First-principles data

With r²SCAN, we obtain for InGa2P3 in Cmc21 ((100)-plane biaxial strain: -1.2%) a lowest zone-center optical phonon frequency (negative if imaginary) of 54.67 1/cm, a ⟨ε_∞⟩ of 9.248 and a static refractive index n(0) averaged over directions of 3.041.

With PET-MAD-S 1.6 (machine-learned potential), we obtain for ZrCuGaAl in Pmmm a lowest zone-center optical phonon frequency (negative if imaginary) of 88.89 1/cm.